DFT results

SiHMe3 adsorbed on bare Co(0001), associative (non-dissociative) adsorption at 1.19 nm⁻² by r2SCAN+rVV10 (remark: at best metastable, as a reacted form is lower in r2SCAN+rVV10) => shortest non-bonded adsorbate H to surface Co distance 2.49 Å